* Ge–Ge bond scission in the Ge model cluster GeF3–GeH3 by F⁻(aq), extra explicit waters: 3, etchant: 1 M, mechanism: associative: ωB97M-V/C-PCM//B3LYP-D4 (remark: this method missed its lab check; in ωB97M-V/SMD it lies below a neighboring minimum, so is no barrier from that side) Gibbs energy of the fourth transition state relative to the separated reactants (2 H transfers, 25 °C) 97.7 kJ/mol